Within MACE-MPA-0 (machine-learned potential), Pt2RhCu9 [P4/mmm] is found to have a ΔH_f of -0.08 eV atom⁻¹.